DFT results

Calculations on ordered TlIn0.5Al0.5S2 [Pmn21] with r2SCAN+rVV10 yield an enthalpy of formation of -0.8 eV per atom.
Calculations on the (100) face of Ca3AsN [Pnma] (Ca termination above CaAsN, from the bulk band edges) with DFT-r2SCAN yield an IP of 1.9 eV.
Calculations on a complex of fluorine at the oxygen position and sodium at the zinc position in B4 ZnO with DFT-HSE06 yield a total magnetic moment in charge state 0 of 0 Bohr magnetons.
With DFT-HSE06, we obtain for AgPuI4 [P2/m] a calculated monolayer bandgap Eg of 2.23 eV.
Calculations on a neutral tantalum vacancy in TaVO5 [Pnma] (Ta-rich) with DFT-r2SCAN yield a formation energy E_f of 16.1 eV.
With DFT-r2SCAN, we obtain for the Nb–Ta antisite pair in ordered LiTa0.25Nb0.75O3 [R3] (charge: 0) an energy cost of swapping two nearby atoms of -0.02 eV.
Calculations on a complex of aluminum at a substitutional site and a lattice vacancy in diamond cubic Si with DFT-r2SCAN yield a pairing energy for Al_Si′ + V_Si^•• ⇌ (Al_Si–V_Si)^• (positive means attraction) of 1.63 eV, a pairing energy for Al_Si′ + V_Si^• ⇌ (Al_Si–V_Si)^× (positive means attraction) of 1.49 eV, a pairing energy for Al_Si′ + V_Si^× ⇌ (Al_Si–V_Si)′ (positive means attraction) of 1.26 eV and a pairing energy for Al_Si′ + V_Si′ ⇌ (Al_Si–V_Si)′′ (positive means attraction) of 1.03 eV.
With DFT-HSE06, we obtain for the (021) face of Rb2UF6 [Cmcm] (F termination above Rb and 2 F, from the bulk band edges) an IP of 5.3 eV.
With DFT-r2SCAN, we obtain for the (111) surface of Sc6Sn2O [Fm-3m] (ending in half a plane of O over Sc3Sn) an E_surf of 1.0 J/m^2.
Calculations on selenium at the antimony position in half-Heusler TmPtSb with DFT-HSE06 (remark: 4f levels left out) yield a transition level ε(+1/0) measured from the VBM of 0.61 eV and a transition level ε(+1/0) measured down from the CBM of 0.00 eV.
Calculations on the (100) face of TiRhIrZn [F-43m] (TiZn termination above RhIr) with DFT-r2SCAN yield a work function of 3.8 eV.
Calculations on the (001) face of CsTbSiS4 [P212121] (Cs termination above S, from the bulk band edges) with r2SCAN+rVV10 (remark: 4f levels left out) yield an electron affinity χ of 0.7 eV.
Calculations on the (100) face of AgSbO(SeO3)2 [Cmcm] (Se termination above O) with r2SCAN+rVV10 yield an outward relaxation of surface Se atoms relative to the slab center of -0.08 Å.
Calculations on antimony at the selenium position in HfSe3 [P21/m] (site 2e at 0.61 0.25 0.83) with DD-RSH-CAM yield a transition level ε(+3/+2) measured from the VBM of 0.10 eV, a transition level ε(+3/+2) measured down from the CBM of 0.91 eV, a transition level ε(+2/+1) measured from the VBM of 0.17 eV, a transition level ε(+2/+1) measured down from the CBM of 0.85 eV, a transition level ε(+1/0) measured from the VBM of 0.50 eV and a transition level ε(+1/0) measured down from the CBM of 0.51 eV.
With DFT-r2SCAN, we obtain for the (001) surface of LaCuMgS3 [P21/m] (ending in S over MgS) a mean in-plane tensile surface stress of 2.2 N/m.
Calculations on the (011) face of CaY4Bi5 [Immm] (Bi termination above Y, Bi, Y, Bi, Y, Bi and Y and, on the other side, Ca termination above Bi) with r2SCAN+rVV10 yield an average surface energy of 0.89 J/m^2 and a directionally averaged mean tensile surface stress f of 0.4 N/m.
Calculations on NiTi3S6 [P-31c] with DFT-r2SCAN yield a nearest-neighbour bond length d(Ni–S) of 2.40 Å and a nearest-neighbour bond length d(Ti–S) of 2.41 Å.
Calculations on a lithium-on-antimony antisite defect in Li3SbO4 [P2/c] (in the growth that favours it most) with r2SCAN with HSE06 band edges yield a charge-state +1 formation energy (EF at the VB maximum) of 3.24 eV, a charge-state 0 formation energy (EF at the VB maximum) of 4.45 eV, a charge-state -1 formation energy (EF at the VB maximum) of 6.13 eV, a charge-state -2 formation energy (EF at the VB maximum) of 8.68 eV, a charge-state -3 formation energy (EF at the VB maximum) of 11.70 eV and a charge-state -4 formation energy (EF at the VB maximum) of 15.21 eV.
With r2SCAN+U, we obtain for the (103) face of K2Mn(SO4)2·2H2O [P-1] (O4H termination above OH) an E_surf of 0.3 J/m^2.
Calculations on potassium at the cesium position in CsLiCN2 [P2/c] (in the growth that favours it most) with r2SCAN with HSE06 band edges yield a midgap formation energy of 0.22 eV.
With DFT-r2SCAN, we obtain for Al on Hf's site next to Ca on Hf's site in monoclinic HfO2 [P21/c] (remark: the host may rearrange around Al_Hf–Ca_Hf(-1); the host may rearrange around Ca_Hf(0)) a pairing energy for Al_Hf′ + Ca_Hf^× ⇌ (Al_Hf–Ca_Hf)′ (positive means attraction) of 1.29 eV.
Calculations on chromium at the niobium position in fergusonite LaNbO4 with r2SCAN with HSE06 band edges (remark: Its formation energy is below zero at every Fermi level, so either the crystal takes up this defect in bulk, or a competing phase that would limit it isn't listed) yield an unpaired electron number in the q = +1 state of 0.00, an unpaired electron number in the q = 0 state of 1, an unpaired electron number in the q = -1 state of 2 and an unpaired electron number in the q = -2 state of 3.
Calculations on a gold vacancy in Y3Au3Bi4 [I-43d] with DFT-HSE06 yield a transition level ε(0/-1) measured from the VBM of 0.00 eV and a transition level ε(0/-1) measured down from the CBM of 0.74 eV.
Calculations on the (100) surface of CaPtSi [Pnma] (ending in Ca over Si) with DFT-r2SCAN yield an outward relaxation of surface Ca atoms relative to the slab center of -0.16 Å.